[SevenNet-0 (machine-learned potential)] TiPt3Si3Ge (Pm) (remark: doubtful: it relaxed to a cell whose proportions differ from the given one's by over 8%): average volume per atom = 16 Å^3/atom